First-principles data

| Formula | Case | Method | Remark | Closest Cu-W approach [Å] | Bader charge of the Cu solute [e] | Normal expansion relative to the clean grain boundary [Å] |
|---|---|---|---|---|---|---|
| Cu at the Σ5 (310)[001] symmetric tilt grain boundary in bcc W | substituting for W, 6.3 solute atoms per nm² | r2SCAN meta-GGA | the solute changed the boundary's structure | 2.50 | -0.73 | -0.53 |